TiV3Al2C2 (titanium vanadium aluminum carbide) [P3m1, trigonal], (11-20)-oriented surface, film thickness 7.3 Å by r2SCAN (remark: doubtful: it includes the strain energy of another functional's geometry) -> γ_surf 2.88 J/m²
BeZnO2 (beryllium zinc oxide) [P3m1, trigonal], (11-20)-oriented surface, film thickness 4.5 Å by SevenNet-l3i5 (machine-learned potential) -> γ_surf 0.69 J/m²
2H delafossite AuAlO2(11-20) slab, film thickness 7.3 Å by PBE -> γ_surf 1.17 J/m²
TiMoCo [Ima2], (010) surface, 11.7 Å film by r2SCAN -> γ_surf 2.81 J/m²
Al2NP(11-20) slab [P3m1, trigonal], film thickness 5.2 Å by PBE (remark: doubtful: it includes the strain energy of another functional's geometry) -> γ_surf 0.66 J/m²
MoCrSiGe(001) slab [P21, monoclinic], film thickness 4.8 Å by MACE-MPA-0 (machine-learned potential) -> γ_surf 1.57 J/m²
orthorhombic CsPbBr3(010) slab, film thickness 4.5 Å by revTPSS (remark: doubtful: it includes the strain energy of another functional's geometry) -> γ_surf 0.10 J/m²
Ta2NbC3 (tantalum niobium carbide) [I4/mmm, tetragonal], (001)-oriented surface, film thickness 20.2 Å by PBEsol (remark: doubtful: it includes the strain energy of another functional's geometry) -> γ_surf 1.73 J/m²
CoPd [Pmmn], (100) surface, 9.2 Å film by PET-OMat-S (machine-learned potential) -> γ_surf 1.76 J/m²
hexagonal La2O3 [P-3m1], (0001) surface, 6.2 Å film by MACE-MPA-0 (machine-learned potential) -> γ_surf 0.64 J/m²
rock-salt CsCl [Fm-3m], (110) surface, 17.5 Å film by PET-OMat-S+D3(BJ) (machine-learned potential) -> γ_surf 0.26 J/m²
Sr3P4 (strontium phosphide) [Fdd2, orthorhombic], (010)-oriented surface, film thickness 12.9 Å by PBEsol -> γ_surf 0.60 J/m²
corundum-type In2O3(0001) slab [R-3c, rhombohedral], film thickness 4.9 Å by r²SCAN+rVV10 (remark: doubtful: it includes the strain energy of another functional's geometry) -> γ_surf 1.56 J/m²
ordered Sn0.25Si0.75C(11-20) slab [P3m1, trigonal], film thickness 8.0 Å by MACE-MPA-0 (machine-learned potential) -> γ_surf 1.71 J/m²
WMo [Cmmm], (010) surface, 9.0 Å film by PET-OMAD-S (machine-learned potential) -> γ_surf 3.24 J/m²
ordered W0.25Mo0.75N(11-20) slab [P-6m2, hexagonal], film thickness 5.7 Å by PET-OMat-S (machine-learned potential) -> γ_surf 1.99 J/m²